DFT results

1. Cu at the Σ5 (210)[001] symmetric tilt grain boundary in fcc Ir, 1.21 solute atoms per nm²: PBEsol (remark: the same calculation in r2SCAN missed its lab check) E_seg at the most stable site (reference: most stable site in bulk Ir, negative = bound) -0.20 eV